Calculated properties

At the PET-OMat-S (machine-learned potential) level, AlTa$_2$W$_2$ (space group I4/mmm) shows a bulk modulus B$_0$ of 211 GPa.